DFT results

At the r2SCAN + Kubo-Greenwood on PBEsol geometries level, randomly distributed Ge_Si substitutional defects in tetragonal WSi₂ (tungsten disilicide) [I4/mmm] (12.2 per 100 lattice sites, or 18% of the Si sites, atoms at rest, averaged over directions) (remark: not checked against measurements; the extrapolation to zero broadening is over 20% unsure; the cells have too few levels near the Fermi level for a sure extrapolation; unreliable and perhaps mostly an artifact, as the method gives even the perfect crystal a sizable resistivity; the host has few or slow carriers, so it may be off severalfold) shows a residual resistivity of 2.7 μΩ cm and a residual resistivity per defect concentration of 0.22 μΩ cm per % of sites.

According to r2SCAN molecular dynamics, the recoil ejection of Ga(OH) from the surface of rearranged form of amorphous InGaZnO4 with OH (kick along the outward normal to the group Ga(OH) as a whole, which has 3 Ga-O bonds to the surface and whose Ga lies 2.48 Å below the highest atom, 1.16 nm² cell at 0 K, one trajectory after a recoil of 16.61 eV) (remark: may be off, as the trajectory didn't conserve energy well; a learned potential made the glass) has a rise of the Ga(OH) (at 8.73 fs) of 0.520 Å, a rise of the Ga(OH) (at 17.73 fs) of 1.03 Å, a rise of the Ga(OH) (at 28.23 fs) of 1.56 Å, a rise of the Ga(OH) (at 38.73 fs) of 2.03 Å, a rise of the Ga(OH) (at 52.23 fs) of 2.55 Å and a rise of the Ga(OH) (at 65.73 fs) of 3.01 Å.

At the r2SCAN+rVV10 level, the etch step HBr(g) → Br (on 3 Au) + H (on 1 Au) (HBr breaking its H-Br bond) on Au (111) surface, no adsorbates (1.16 nm² cell) (remark: not checked against measurements) shows an activation barrier (from the adsorbed state) of 0.21 eV, a transition-state energy (relative to the separated reactants) of -0.11 eV, a reverse barrier of 0.43 eV and an overall barrier (largest rise from any state to a later one) of 0.21 eV.

According to transition-state theory on rev-vdW-DF2//r2SCAN+rVV10, MoCl5 adsorbed on a full inhibitor layer of 1,3-diisopropylimidazol-2-ylidene (bound by IiPr + H* → C9H17N2*; 0.7 per nm²) on amorphous SiO₂ with 4.1 OH per 100 Å² of surface (1.45 nm² cell) (remark: not checked against measurements; one patch of a glass that a learned potential made; the slab has a lower form; with estimated vibrations) has a Arrhenius activation energy of molecular desorption (400 °C) of 1.98 eV, a log10 of the rate constant of molecular desorption in s⁻¹ (250 °C) of 0.0, a log10 of the rate constant of molecular desorption in s⁻¹ (400 °C) of 4.2 and a log10 of the rate constant of molecular desorption in s⁻¹ (550 °C) of 6.9.

At the DFT-r2SCAN level, a Ga atom (bonded to 5 O; 3.87 Å from the defect) at an O vacancy holding two H (charge 0; as two H on metals; the missing O was bonded to 3 In and 1 Zn; nearest metals In at 1.9 Å, In at 2.5 Å, In at 2.5 Å, Zn at 2.6 Å and In at 3.6 Å) in non-crystalline In–Ga–Zn oxide with [In]:[Ga]:[Zn] = 5:1:3 (remark: not checked against measurements; a learned potential made the glass; with the core hole its sign may differ) shows an initial-state Ga 1s binding-energy shift (relative to its element's mean in the defect-free film) of 0.10 eV and an initial-state Ga 1s binding-energy shift (relative to the same atom without the defect) of 0.03 eV.

At the DFT-r2SCAN level, a free-standing 1.25 nm thick (001) film of TiSi [Pnma] (20 atomic layers, both faces Si/Ti-terminated and cut 1.13 Å above the next Si/Ti layer) shows a density of states at the Fermi level of 0.620 states/(eV atom).

According to scalar-relativistic ωB97M-V, an isolated neutral I–Au atom pair (lowest electronic state found, head-on collision, by centre-of-mass energy) (remark: not checked against measurements) has a distance of closest approach (at 1000 eV) of 0.775 Å and a distance of closest approach (at 3000 eV) of 0.570 Å.

At the harmonic transition-state theory on RPBE//rev-vdW-DF2 level, *C₂H₄ → *CH₂CH + *H on Mo(110) predosed with oxygen to 8.0 atoms nm⁻² (1.12 nm² cell) (remark: the layer rearranges into a higher form than its reference, and a lower one may exist; any barrier to entering the layer is left out) shows a log10 of the reaction probability per collision from the gas (300 °C, if the layer doesn't block it) of -7.0.

At the r2SCAN+rVV10 level, one Ne atom in borophosphosilicate glass (Si₂₈B₆P₄O₇₅, B:P:Si = 3:2:14) (remark: not checked against measurements; the glass is a bond-switching model; in some cells the top is approximate, as no saddle converged) shows a barrier to permeation (highest point of the easiest path through the glass, relative to the free gas, median over 5 cells) of 0.22 eV, a barrier to permeation with zero-point energy (highest point of the easiest path through the glass, relative to the free gas, median over 5 cells) of 0.24 eV, a barrier to diffusion (highest point of the easiest path through the glass, relative to the lowest site, median over 5 cells) of 0.37 eV and a barrier to diffusion with zero-point energy (highest point of the easiest path through the glass, relative to the lowest site, median over 5 cells) of 0.38 eV.

At the ωB97M-V//ωB97X-D3(BJ) level, the gas-phase bond fission CHF₂CHF₂ → 2 CHF₂ (parent molecule: 1,1,2,2-tetrafluoroethane) (remark: not checked against measurements) shows a bond dissociation energy at 0 K of 4.03 eV.

At the r2SCAN+rVV10 level, the reaction MoF6 → MoF5* + F* on Cu₂O(100) with 5.6 bridging OH/nm² (model of native copper oxide) (1.43 nm² cell) (remark: this method missed its lab check on barriers; a spin crossing wasn't calculated) shows a transition-state energy (relative to the separated reactants) of -0.96 eV.

At the transition-state theory on ωB97M-V//r2SCAN+rVV10 level, the reaction N-[C3H7Cl2Si]* + Hf(NMe2)4 → N-Hf(NMe2)3* + [C3H7Cl2Si]NMe2 (Hf(NMe2)4 = tetrakis(dimethylamido)hafnium) at a full inhibitor layer of trichloro(propyl)silane (bound by Si(nPr)Cl3 + H* → SiC3H7Cl2* + HCl; 2.6 per nm²), less one molecule per cell, on amorphous Si₃N₄ surface with 4.3 NH₂ nm⁻² and 4.3 NH nm⁻² (1.16 nm² cell, gas at 10 Pa) (remark: not checked against measurements; a higher saddle may lie on the way; from a constrained structure, not a true saddle; its edge-sharing tetrahedra may be unusually reactive; one patch of a glass that a learned potential made; the slab has a lower form; with estimated vibrations) shows a log10 of the rate constant of the reaction from the adsorbed state in s⁻¹ (250 °C) of -14.9.

At the PBE0-D3(BJ) level, the gas-phase reaction Hf(OSiMe3)4 → Hf(OSiMe3)3 + OSiMe3 (remark: not checked against measurements) shows a bond dissociation enthalpy at 298 K of 567.2 kJ/mol and a reaction entropy at 298 K and 1 bar of 216 J/(mol K).

At the B2GP-PLYP-D3(BJ)//ωB97X-D3(BJ) level, the gas-phase dissociative electron attachment e⁻ + HfH(vinyl)3 → HfH(vinyl)2 + C2H3⁻ (remark: not checked against measurements) shows a thermochemical threshold energy at 0 K of 3.24 eV.

At the r2SCAN+rVV10 level, a single NH₃ molecule on suspended graphene with a one-ring hexavacancy whose 6 edge carbons are substituted by oxygen (remark: r2SCAN+rVV10 missed its lab check on the few such cases measured) shows an energy relative to the free gas (at the transition state for passing through) of 0.218 eV, an adsorption energy (in its physisorption well, negative if bound) of -0.228 eV and a barrier to pass through the sheet from its physisorption well of 0.45 eV.

According to ωB97M-V, the gas-phase reaction AsH2(iPr) → AsH + C3H8 (remark: not checked against measurements; the products need a change of spin) has an activation enthalpy at 298 K (one step) of 197.8 kJ/mol, a Gibbs energy of activation at 298 K and 1 bar (one step) of 199 kJ/mol, a Gibbs energy of activation at 500 K and 1 bar (one step) of 200 kJ/mol, a Gibbs energy of activation at 700 K and 1 bar (one step) of 201 kJ/mol and an activation entropy at 298 K and 1 bar (one step) of -3 J/(mol K).

According to optB88-vdW//r2SCAN+rVV10, tetrakis(dimethylamido)hafnium adsorbed on a full inhibitor layer of 1-hexyne (bound by BuCCH → C6H9* + ½ H2; 6.3 per nm²), less one molecule per cell, on bare Ru(0001) slab (1.57 nm² cell) (remark: not checked against measurements) has a molecular adsorption energy (negative if bound) of -0.79 eV.

According to DFT-r2SCAN, interstitial H near the Ge(001)/GeO₂ interface (6.3 Å into the Ge from interface 1, bonded to 2 Ge at charge +1, bonded to 1 Ge at charge -1) (remark: one site in one model; shallow levels aren't counted; its depth differs with its charge) has a stable charge with the Fermi level at the VBM of Ge of 1 e and a stable charge with the Fermi level at the CBM of Ge of -1 e.

According to LAK + Landauer transport, the Σ51 (117)[1-10] symmetric tilt grain boundary in bcc W (remark: the same calculation in r2SCAN missed its lab check) has a specific resistance of 1.26 fΩ m², a mean electron reflection probability of 49.4 % and a Landauer conductance per area of 0.3920 ×10¹⁵ S/m².

At the LC-ωPBE-D3(BJ)/SMD//B3LYP-D4 level, H₂PO₄⁻-mediated Si–O bond scission in the SiO₂ model cluster SiF₃-OSi(OH)₃ in water (3 further explicit waters, etchant at 1 mol/L, associative path) (remark: this method missed its lab check; no saddle was found, so a constrained structure stands in for it) shows a Gibbs energy of the first transition state relative to the separated reactants (Si-O forms, 25 °C) of 0.5 kJ/mol.

At the DFT-r2SCAN level, wurtzite AlN with Mg on 8.33% of the cation sites and Hf on 8.33% of the cation sites ((0001) film at +1% biaxial strain, one quasi-random Al40Mg4Hf4N48 cell) (remark: the same calculation in r2SCAN+rVV10 missed its lab check) shows an electromechanical coupling kt² of 13.8 %.

According to DFT-r2SCAN, hexagonal Y₅Si₃H [P6₃/mcm] (r2SCAN structure) (remark: a lower, magnetic state may exist) has a product ρλ of resistivity and mean free path (constant mean free path, along a) of 42.9 ×10⁻¹⁶ Ω m², a product ρλ of resistivity and mean free path (constant mean free path, along c) of 21.2 ×10⁻¹⁶ Ω m² and a product ρλ of resistivity and mean free path (constant mean free path, from the conductivity's mean over directions) of 32.0 ×10⁻¹⁶ Ω m².

At the r2SCAN ΔSCF on r2SCAN+rVV10 geometries level, a Sn atom (bonded to 4 Cl, and to O of the surface) of intact adsorbed SnCl4 on a-Al₂O₃ functionalized with OH at 7.2 groups/nm² (coverage 0.90 per nm²) (remark: its lab check passed, but had no case like this; one small patch, and a learned potential made the glass; the surface is metastable, as it has a lower form; its calibration, in a metal, may not carry over) shows a core-level Sn 3d5/2 binding energy (from the vacuum level of the adsorbate-free surface, calibrated to one measured line) of 492.62 eV.

According to ωB97M-V//ωB97X-D3(BJ), the gas-phase dissociative electron attachment e⁻ + Mo(CO)(CNMe) → Mo(CO)⁻ + CNMe (CNMe: methyl isocyanide) (remark: not checked against measurements; a ground state's spin is unsure; spin-contaminated) has a thermochemical threshold energy at 0 K of 0.69 eV.